Calculated properties

According to DFT (r2SCAN), FeNi3 (Imm2) has a relative change in magnetic moment per unit volumetric strain, (dM/M)/(dV/V) of 0.60 and a B of 204 GPa.
According to r²SCAN+U, tetragonal TaZrCrO₆ (P4₂nm, no. 102) has a relative change in magnetic moment per unit volumetric strain, (dM/M)/(dV/V) of 0.22 and a B of 222 GPa.
At the DFT (r2SCAN) level, orthorhombic MnCrTa (Imma, no. 74) shows a relative change in magnetic moment per unit volumetric strain, (dM/M)/(dV/V) of 4.10 and a B of 187 GPa.
According to DFT (r2SCAN), orthorhombic MnYbSi (Pnma, no. 62) has a relative change in magnetic moment per unit volumetric strain, (dM/M)/(dV/V) of 0.50 and a B of 67.2 GPa.
At the DFT (r2SCAN) level, trigonal In₃Sr₉N₂ (P3̄m1, no. 164) shows a relative change in magnetic moment per unit volumetric strain, (dM/M)/(dV/V) of 0.09 and a B of 29.3 GPa.
At the DFT (r2SCAN) level, monoclinic GaCo (C2/m, no. 12) shows a relative change in magnetic moment per unit volumetric strain, (dM/M)/(dV/V) of 2.51 and a B of 155 GPa.
At the r²SCAN+U level, tetragonal CrCoGeO₆ (P4₂nm, no. 102) shows a relative change in magnetic moment per unit volumetric strain, (dM/M)/(dV/V) of 1.25 and a B of 251 GPa.
According to DFT (r2SCAN), orthorhombic MnGeO (Pmn2₁, no. 31) has a relative change in magnetic moment per unit volumetric strain, (dM/M)/(dV/V) of 0.56 and a B of 92.8 GPa.